Within optB88-vdW//r²SCAN+rVV10, the reaction [C4H9O3P]H* + MoOCl4 → [C4H9O3P]MoOCl3* + HCl at a full inhibitor layer of butylphosphonic acid (bound by BuPO3H2 → PC4H10O3* + ½ H2; 5.6 per nm²) on bare TiN(100) (1.78 nm² cell) (remark: not checked against measurements; from a constrained structure, not a true saddle; its electronic state is in doubt) is found to have a transition-state energy relative to the separated reactants of 5.07 eV.

Within r²SCAN ΔSCF on r²SCAN+rVV10 geometries, a surface O atom (bonded to H and 2 Zn; accepting an H bond from O; 0.1 Å above the adsorbate-free surface's top heavy atom) beside reacted EtOH (split into C2H5O (on Zn) and H (on O)) on hydroxylated wurtzite ZnO(0001), with 5.6 bridging OH per nm² (coverage 0.92 per nm²) (remark: the slab has an unscreened polarization field; other products may be lower) is found to have an O 1s XPS shift due to final-state effects, measured from the substrate's own peak of 1.07 eV.

layered hexagonal AlN alloyed with Sc (33.3% of the cation sublattice), flat layers imposed (film constrained in plane to the (0001) net of the wurtzite phase, equibiaxial strain +3%, alloy modeled by one Al₃₂Sc₁₆N₄₈ SQS) was studied in GGA-PBEsol (remark: not checked against measurements), where its a-axis length equals 3.366 Å and its lattice constant c equals 4.340 Å.

the gas-phase silylation WH2Cp2 + Si2H6 → WH(SiH3)Cp2 + SiH4 was studied in PW6B95-D3(BJ)//ωB97X-D3(BJ) (remark: not checked against measurements), where its molar reaction enthalpy Δ_rH at T = 298 K equals -37.8 kJ/mol.

Within vdW-DF2, SiF₄/Ru(0001), clean surface (adsorbed without dissociation, 0.99/nm²) (remark: the same calculation in r2SCAN+rVV10 missed its lab check) is found to have a binding energy to the surface (negative if bound) of -0.23 eV.

the elementary step CH₃OH* + F* ⟶ CH₃O* + HF* on F-precovered Mo(110) at 7.1 F per nm² (periodic surface cell of 1.12 square nanometres) was studied in r²SCAN+rVV10//rev-vdW-DF2 (remark: the same calculation in rev-vdW-DF2 missed its lab check on clean surfaces' barriers; the layer rearranges into a higher form than its reference, and a lower one may exist), where its E_act vs. separately adsorbed reactants equals 0.59 eV and its transition-state energy relative to that on the clean surface, both referenced to the gas phase equals 0.15 eV.

Within r²SCAN+rVV10, a gain peak (mostly the O-H stretch of hydrogen-bonded OH bonded to two Al and Mo; the higher in wavenumber of 2 such) in the infrared difference spectrum (after less before, reacting groups only, field normal to the surface, 20 cm-1 line width) of the step O-H* + MoOCl4 → O-MoOCl3* + HCl on hydroxylated α-Al2O3(0001), with 15.3 bridging OH per nm² (1.4 nm² cell) (remark: not checked against measurements; the product may have lower forms) is found to have an IR intensity increase ΔI per cell, as one line of the same peak height of 3.6 km/mol.

gaseous Ru(dmpd)2 (10 Pa in 100 Pa of N2, dmpd: 2,4-dimethylpentadienyl) was studied in unimolecular rate theory on ωB97M(2)//PBE0-D3(BJ) (remark: the same calculation in ωB97M-V missed its lab check on main-group rates), where its common logarithm of the upper bound to the total one-step unimolecular thermal decomposition rate in s⁻¹ at 100 °C equals -37.6, its common logarithm of the upper bound to the total one-step unimolecular thermal decomposition rate in s⁻¹ at 200 °C equals -26.0, its common logarithm of the upper bound to the total one-step unimolecular thermal decomposition rate in s⁻¹ at 300 °C equals -18.2, its common logarithm of the upper bound to the total one-step unimolecular thermal decomposition rate in s⁻¹ at 400 °C equals -12.5 and its lower bound on decomposition temperature T_dec, defined by a total one-step unimolecular rate of 0.01 s⁻¹ equals 705 °C.

Within LAK on r²SCAN geometries, an In atom (neighbours O at 2.12, 2.12, 2.16, 2.24, 2.27 and 2.38 Å; nearest metal In at 3.18 Å; 6.56 Å from the defect) at an O vacancy holding one H (charge 0; as H on metal; the missing O was bonded to 2 In and 1 Ga; nearest metals Ga at 1.9 Å, In at 2.2 Å, In at 2.3 Å, In at 3.4 Å and In at 3.5 Å) in a-In-Ga-O (cation ratio In:Ga = 2:1) (remark: not checked against measurements; a learned potential made the glass; the isotropic part lacks core polarization; this form is never the stable one in HSE06) is found to have a Fermi contact term for ¹¹⁵In of 56.4 MHz, a smallest-magnitude eigenvalue of the In-115 hyperfine matrix of 54.5 MHz, a ¹¹⁵In HFCC (intermediate-magnitude principal component) of 54.6 MHz and a strongest principal hyperfine coupling to the indium-115 nucleus of 60.1 MHz.

Within r²SCAN ΔSCF, N on S's site next to a vacancy of S in 2H-MoS2 (P63/mmc) (2H polytype, at the measured lattice, charge +1, atom: S with 3 Mo at 2.37 to 2.42 Å, 3.3 Å from the defect) (remark: such values missed their lab check, which had only other elements; less sure, as charge may have moved towards the hole) is found to have a binding-energy shift of the S 2p photoemission peak from its position in the defect-free material of 0.47 eV and a final-state relaxation contribution to the S 2p BE shift from the perfect-lattice value of -0.04 eV.

Within r²SCAN ΔSCF on r²SCAN+rVV10 geometries, a surface Ni atom (bonded to 5 Si, and to Si of the adsorbate; 1.4 Å below the adsorbate-free surface's top heavy atom) beside reacted SiH2 (split into SiH (on Ni and Si) and H (on Ni)) on bare NiSi(010), in the setting Pnma, whose b is the shortest axis (coverage 0.89 per nm²) (remark: its lab check passed, but had no case like this; the thin slab distorts; the surface is metastable, as it has a lower form; other products may be lower) is found to have a Ni 2p3/2 chemical shift referenced to the substrate's own Ni 2p3/2 line of -0.28 eV, an initial-state component of the Ni 2p3/2 binding energy shift with respect to the substrate line of -0.24 eV and a Ni 2p3/2 XPS shift due to final-state effects, measured from the substrate's own peak of -0.04 eV.

Within HSE06 on r²SCAN geometries, a Ga atom (neighbours O at 1.84, 1.90 and 1.92 Å; H at 1.57 Å; nearest metal Zn at 2.81 Å; 1.57 Å from the defect) at an O vacancy holding one H (charge 0; as H on metal; the missing O was bonded to 1 Ga and 2 Zn; nearest metals Ga at 1.6 Å, Zn at 2.1 Å, Zn at 2.9 Å, Zn at 3.1 Å and Zn at 3.5 Å) in a-Ga-Zn-O (cation ratio Ga:Zn = 1:5) (remark: a learned potential made the glass; this form is never the stable one in HSE06) is found to have a site-projected s spin magnetisation (PAW sphere) of 0.001 electrons, a p-electron spin moment of the atom within its PAW sphere of 0.005 electrons and a d component of the site-projected spin magnetisation (PAW sphere) of 0.000 electrons.